## In5Ga3As4Sb4 (space group P1), neutral Sb vacancy (site 4 of 4), 32-atom cell, from the pure elements
r2SCAN meta-GGA results
E_f: 2.23 eV

## CuHg₂GaTe₄ (space group I4̄, No. 82), neutral interstitial copper (Cuᵢ), periodic cell with 32 atoms
r2SCAN meta-GGA results
calculated energy of the lowest unoccupied state relative to the highest occupied state: 0.000 eV

## Zn₈S₃Se₄Te (space group P3m1, No. 156), substitutional gallium on the zinc site (Ga(Zn)) (site 2 of 8), 1/24 substitution
r2SCAN meta-GGA results
energy of substitution: 1.75 eV

## Zr₃GeO₈ (space group I4̄2m, No. 121), substitutional lithium on the zirconium site (Li(Zr)) (8-fold site), 1/6 substitution
TASK results
M_tot per cell: 3.001 μ_B
maximum site-projected spin moment: 0.542 μ_B